Computed values

Formula	Space group	System	Method	Remark	Result
GaN	-	molybdenum at the gallium position, total magnetic moment 1 μB for q = +2 and 2 μB for q = +1	HISS	-	ΔQ (+2/+1) 1.19 amu^½ Å; largest single-atom relaxation between charge states +2 and +1 0.09 Å
monoclinic ZrO2	P21/c	Te on O's site, on the O site with 3 Zr neighbours at a mean 2.09 Å, net spin 1 μB at charge +3 and 0 μB at charge +2, in a metastable form at charge +3	hybrid DFT (HSE06)	it has rearranged away from the named sites; one charge is never the lowest (negative U)	ΔQ (+3/+2) 2.29 amu^½ Å; largest single-atom relaxation between charge states +3 and +2 0.22 Å
α-quartz SiO2	P3221	interstitial H next to interstitial O, net spin 1 μB at charge 0 and 0 μB at charge -1, in a metastable form at charge 0	DFT (r2SCAN)	-	ΔQ (0/-1) 6.56 amu^½ Å; largest single-atom relaxation between charge states 0 and -1 0.77 Å
monoclinic HfO₂	-	ruthenium at the hafnium position, total magnetic moment 2 μB for q = 0 and 1 μB for q = -1	hybrid DFT (HSE06)	-	ΔQ (0/-1) 1.49 amu^½ Å; largest single-atom relaxation between charge states 0 and -1 0.09 Å
beta-Si₃N₄	-	selenium at the nitrogen position, N site in a shell of 3 Si, mean radius 1.73 Å, charge states 0 and -1 with net moments of 1 μB and 0 μB respectively	DFT (r2SCAN)	one charge is never the lowest (negative U)	ΔQ (0/-1) 2.18 amu^½ Å; largest single-atom relaxation between charge states 0 and -1 0.36 Å
corundum (Al₂O₃)	-	carbon interstitial, overall spin moment 0 μB when the defect charge is +4, 1 μB when it is +3, metastable arrangement when it is +3	hybrid DFT (HSE06)	the same atoms are lower as another defect; an unsure charge correction	ΔQ (+4/+3) 2.69 amu^½ Å; largest single-atom relaxation between charge states +4 and +3 0.27 Å
4H-SiC	P6₃mc, no. 186	tantalum at the silicon position, k configuration on the Si sublattice, M(q = +1) = 0 μ_B, M(q = 0) = 1 μ_B	DFT (r2SCAN)	-	ΔQ (+1/0) 1.60 amu^½ Å; largest single-atom relaxation between charge states +1 and 0 0.11 Å
Si	-	zinc–vacancy pair (V(Si)–Zn(Si)), overall spin moment 1 μB when the defect charge is -1, 2 μB when it is -2, metastable arrangement when it is -2	DD-r²SCAN	it has rearranged away from the named sites; the spin is unsure	ΔQ (-1/-2) 10.23 amu^½ Å; largest single-atom relaxation between charge states -1 and -2 1.21 Å
InGaZnO4	P2/m	interstitial N, with its cations ordered, net spin 0 μB at charge +5 and 1 μB at charge +4	DFT (r2SCAN)	one charge is never the lowest (negative U); an unsure charge correction; one charge would lose its carrier to a band	ΔQ (+5/+4) 5.00 amu^½ Å; largest single-atom relaxation between charge states +5 and +4 0.43 Å
zinc-blende SiGe	-	cadmium at the silicon position, ordered compound, not a random alloy, M_tot(q = -1) = 1 μB, M_tot(q = -2) = 0 μB	DFT (r2SCAN)	less sure for a partly filled level	ΔQ (-1/-2) 0.98 amu^½ Å; largest single-atom relaxation between charge states -1 and -2 0.04 Å
wurtzite ZnO	P63mc	interstitial N, net spin 0 μB at charge +3 and 1 μB at charge +2	DD-r²SCAN	the same atoms are lower as another defect; one charge is never the lowest (negative U)	ΔQ (+3/+2) 4.70 amu^½ Å; largest single-atom relaxation between charge states +3 and +2 0.30 Å
AlN	-	nitrogen vacancy, total magnetic moment 0 μB for q = +3 and 1 μB for q = +2	HISS	-	ΔQ (+3/+2) 2.43 amu^½ Å; largest single-atom relaxation between charge states +3 and +2 0.24 Å